Simulation summary

With HSE, we obtain for a near-interface H_i at the GaN(0001)/Al2SiO5 interface (2.5 Å into the amorphous Al2SiO5 from interface 1, the Ga face, (0001), of GaN against Al2SiO5, bonded to 1 O at charge +1, bonded to 1 Al + 1 Si at charge -1) (remark: one site in one model; one charge is only metastable; includes a wider rearrangement of the stack; this method missed its lab check) a (+1/-1) charge transition level above the VBM of GaN of 3.25 eV, a (+1/-1) charge transition level below the CBM of GaN of -0.04 eV, a (+1/-1) charge transition level above the a-Al2SiO5 VBM of 4.07 eV and a thermodynamic transition level (+1/-1), energy below the conduction band minimum of amorphous Al2SiO5 of 1.65 eV.

Calculations on an O vacancy near the interface of HfO2 on GaN(0001) (1.9 Å into the amorphous HfO2 from interface 2, the N face, (000-1), of GaN against HfO2, at a site bonded to 2 Hf) with HSE (remark: one site in one model; one charge is only metastable; a nearby site is lower; a lower state of another sort isn't counted; includes a wider rearrangement of the stack; not converged with the cell's size; a lower structure may be missing; this method missed its lab check) yield a (+2/-1) charge transition level above the VBM of GaN of 3.56 eV, a (+2/-1) charge transition level below the CBM of GaN of -0.35 eV, a (+2/-1) charge transition level above the a-HfO2 VBM of 4.34 eV and a thermodynamic transition level (+2/-1), energy below the conduction band minimum of amorphous HfO2 of 1.22 eV.

Calculations on an N vacancy with added 2 H near the interface of Al2O3 on GaN(0001) (1.5 Å into the GaN from interface 1, the Ga face, (0001), of GaN against Al2O3) with r²SCAN (remark: one site in one model; the passivant doesn't stay bonded at the defect; the defect moves or rebonds away from this site; includes a wider rearrangement of the stack; its depth differs with its charge; the same calculation in HSE06 missed its lab check) yield a (+5/+3) charge transition level above the VBM of GaN of 0.76 eV and a (+3/+1) charge transition level above the VBM of GaN of 1.24 eV.

With HISS, we obtain for an N vacancy with added OH near the interface of Si3N4 on the polar faces of GaN (1.2 Å deep in a-Si3N4 on Ga-face GaN (0001), interface 1) (remark: one site in one model; the passivant doesn't stay bonded at the defect; the same calculation in HSE06 missed its lab check) a (+2/0) charge transition level above the VBM of GaN of 2.79 eV.

Calculations on interstitial oxygen near the interfaces of SiO2 with the two polar faces of GaN (6.2 Å into the amorphous SiO2 from interface 1, the Ga face, (0001), of GaN against SiO2, bonded to 1 O + 1 Si at charge +1, bonded to 1 Ga + 1 Si at charge -2) with TASK (remark: one site in one model; its depth differs with its charge; the same calculation in HSE06 missed its lab check) yield a (0/-1) charge transition level above the VBM of GaN of 0.16 eV and a (-1/-2) charge transition level above the VBM of GaN of 2.05 eV.

Calculations on an N vacancy with added 2 H near the interface of pseudomorphic Al0.25Ga0.75N on GaN(0001) (1.6 Å into the GaN from its (0001) gallium-face interface with Al0.25Ga0.75N (interface 1)) with TASK (remark: one site in one model; one charge is only metastable; its depth differs with its charge; the same calculation in HSE06 missed its lab check) yield a (+2/+1) charge transition level above the VBM of GaN of -0.85 eV.

Calculations on V_Ga close to the coherent Al0.5Ga0.5N/GaN(0001) heterointerface, Al0.5Ga0.5N strained to GaN (depth 4.1 Å in Al0.5Ga0.5N from interface 1, GaN Ga-face (0001) contacting Al0.5Ga0.5N, bonded to 4 N) with TASK (remark: one site in one model; the same calculation in HSE06 missed its lab check) yield a (0/-1) charge transition level above the VBM of GaN of 0.83 eV, a (-1/-2) charge transition level above the VBM of GaN of 1.29 eV and a (-2/-3) charge transition level above the VBM of GaN of 1.63 eV.